compound & symmetry & functional & unscreened plasma frequency [eV] & √⟨v_F²⟩ [×10⁵ m/s] & ρλ [×10⁻¹⁶ Ω m²] & minimum plasma frequency [eV] & plasma frequency along the direction where it is highest [eV] & product of bulk resistivity and mean free path (ρ0λ) along the optimal axis [×10⁻¹⁶ Ω m²] \\
\hline
scandium platinum tin silicide (Sc2Pt4SnSi) & Amm2 & r2SCAN meta-GGA & 3.70 & 5.97 & 22.7 & 1.88 & 5.30 & 11.9 \\
barium calcium gold phosphide (BaCaAu2P2) & P-3m1 & r2SCAN meta-GGA & 1.05 & 3.43 & 180 & 0.63 & 1.21 & 150 \\
barium palladium copper silicide (BaPdCuSi) & R3m & r2SCAN meta-GGA & 5.03 & 7.43 & 16.0 & 1.34 & 6.08 & 11.1 \\
ScMgSn intermetallic & P4/nmm & r2SCAN meta-GGA & 2.65 & 3.53 & 25.4 & 2.01 & 2.93 & 20.9 \\
scandium boride (Sc3B4) & Immm & r2SCAN meta-GGA & 3.70 & 3.92 & 14.9 & 2.90 & 4.51 & 9.95 \\
cerium uranium oxide (Ce2U3O10) & P-1 & r2SCAN+U & 0.21 & 0.27 & 326 & 0.13 & 0.28 & 199 \\
Zr4Co3Cu & Pmm2 & r2SCAN meta-GGA & 2.76 & 2.44 & 17.6 & 2.07 & 3.34 & 12.6 \\
Ca2Ag3Zn4In & P-4m2 & r2SCAN meta-GGA & 5.65 & 7.32 & 12.2 & 3.88 & 6.36 & 9.84 \\